Calculated properties

[DFT-r2SCAN] Mg2HfTi3O10 (Cm) (remark: doubtful): hole eff. mass (directional harmonic avg.) = 1.103 m_0